{"compound": "monoclinic MnO₅V₄", "space_group": "C2/m", "method": "HSE06", "net magnetic moment [μB/atom]": 0.00}
{"compound": "AlSbSiO6", "space_group": "P321", "method": "r2SCAN+rVV10", "formation energy [eV/atom]": -2.59}